First-principles data

r²SCAN+rVV10 gives the reaction O-Mg(EtCp)* + O3 → O-Mg(EtCpO3)* (oxidant's insertion; following O-H* + Mg(EtCp)2 → O-Mg(EtCp)* + EtCpH; the grafted Mg is bonded to one O and one OH of the surface) on SiO₂(101) surface (α-cristobalite) bearing 4.9 OH/nm² as single silanols (1.63 nm² supercell) a product C–O distance for the shorter of the two bonds formed in the reaction of 1.45 angstrom and a product C–O distance for the longer of the two bonds formed in the reaction of 1.46 angstrom.